Simulation summary

We ran DFT-PBEsol on Y<sub>3</sub>CuZn<sub>2</sub> (P-3m1) and found that its density of states within about 0.2 eV of the Fermi energy is 1.035 states/eV per atom, its Hill-averaged shear modulus G<sub>H</sub> is 34.39 GPa, its Hill-averaged Young's modulus is 88.69 GPa, its elastic stiffness constant C<sub>11</sub> is 120.0 GPa, its elastic stiffness constant C<sub>12</sub> is 47.99 GPa and its elastic stiffness constant C<sub>13</sub> is 42.72 GPa.